Calculations on CaCrO4 (space group I41/amd) with DFT-PBE (remark: without LO-TO splitting) yield a highest phonon wavenumber at q = 0 (without LO–TO splitting) of 913 1/cm. With PBEsol+D3, we obtain for Ag₂AlCu (space group #8) (Cm configuration, 50% heteroatomic pairs) an electronic DOS in a window of about ±0.4 eV centered on the Fermi energy of 0.266 states/eV per atom.